Simulation summary

[r²SCAN] GaP in F-43m, no. 216, As_Ga at the Ga core of the perfect 60° dislocation, Burgers vector 1/2⟨110⟩, line along ⟨110⟩, glide plane (111), core structure: glide set, with a 5/7 ring and a single period, one defect per 15.4 Å of line: nearest-neighbor distance of As at the dislocation core, charge state 0 = 2.29 angstrom, Löwdin Q(As), core site, charge state 0 = 0.10 e, distance of the lowest-energy site from the dislocation core centre, charge state 0 = 1.0 angstrom, excess Voronoi volume, in the undecorated dislocation core, of the lowest-energy site for defect charge 0 = 18.7 %
[r²SCAN] Si in Fd-3m, no. 227, As substituting for Si at the vacancy-type Frank partial dislocation, Burgers vector 1/3⟨111⟩, line along ⟨110⟩, fault plane (111), core structure: 5/7 ring, with every atom fourfold, one defect per 15.4 Å of line: nearest-neighbor distance of As in bulk, q = +1 = 2.42 angstrom, Löwdin atomic charge on As in the bulk (q = +1) = 0.04 e